DFT results

crystal; symmetry; system; theory; result
TiCu₂Al; F4̄3m; -; r2SCAN; "lowest Γ-point phonon frequency excluding acoustic modes (imaginary reported as negative) 170.4 cm⁻¹; λ_e-ph 0.414; 300 K electron mean free path 4.304 nm"
Mg2Cd3ZnSe6; P-4m2; -; r2SCAN; "lowest Γ-point phonon frequency excluding acoustic modes (imaginary reported as negative) 33.60 cm⁻¹; orientation-averaged phonon thermal conductivity at 300 K 6.162 W m⁻¹ K⁻¹; lattice thermal conductivity perpendicular to the c axis at 300 K 6.923 W m⁻¹ K⁻¹; c-axis phonon thermal conductivity κ_ph at T = 300 K 4.640 W m⁻¹ K⁻¹; directionally averaged lattice thermal conductivity at 300 K without isotope scattering 6.335 W m⁻¹ K⁻¹"
K2GaYO4; P2/m; on the lattice of K2GaInO4; PBEsol; lowest Γ-point phonon frequency excluding acoustic modes (imaginary reported as negative) 107.1 cm⁻¹
ScNbMoGa; P4mm; -0.5% biaxial strain in the (110) plane; r2SCAN; lowest Γ-point phonon frequency excluding acoustic modes (imaginary reported as negative) 116.2 cm⁻¹